1. fluorinated monoclinic HfO2(001), with 7.6 bridging F per nm², Cl atom (bonded to Hf of the surface) of reacted HCl (split into Cl (on Hf) and H (on O)), coverage 0.95 per nm²: PBEsol ΔSCF on r2SCAN+rVV10 geometries (remark: not checked against measurements; one of several forms of this termination; the surface is metastable, as it has a lower form; other products may be lower) Cl 2p3/2 BE shift (reference: Cl attached to H in HCl vapor) -3.68 eV
2. adsorbate-free Ir(111), Cl atom (bonded to P; one of 3 alike) of intact adsorbed PCl3, coverage 0.98 × 10¹⁴ cm⁻²: RPBE ΔSCF on r2SCAN+rVV10 geometries (remark: not checked against measurements; at best metastable, as a reacted form is lower) BE(Cl 2p3/2) + Φ(adsorbate-free surface) − BE(Cl 2p3/2, Cl bonded to P in PCl₃ gas) -1.78 eV